InGaZnO4 in a low-density amorphous state at 5.24 g/cm³, In atom (bonded to 5 O at 2.06 to 2.25 Å), defect-free quenched configuration #5
functional: HSE06 on r2SCAN geometries
remark: such values missed their lab check, which had only other elements; a learned potential made the glass
¹¹⁵In NMR quadrupolar coupling parameter C_Q: -176 MHz